DFT results

crystal & functional & remark & k$_{terrace}$ per path for hopping (T = 25 °C) [s⁻¹] & k$_{terrace}$ per path for hopping (T = 100 °C) [s⁻¹] & k$_{terrace}$ per path for hopping (T = 250 °C) [s⁻¹] & k$_{terrace}$ per path for hopping (T = 400 °C) [s⁻¹] \\
\hline
isolated W atom adsorbed at the B-type ledge of Ir(111) (triangular microfacet geometry) & transition-state theory on RPBE with r²SCAN+rVV10's prefactor & the same calculation in r2SCAN+rVV10 missed its lab check on barriers; the search for paths was incomplete; the adatom is metastable, as it's lower once it enters or rearranges the surface; a saddle lies slightly off the traced path & 50 & 7300 & 2.2e+06 & 5.1e+07 \\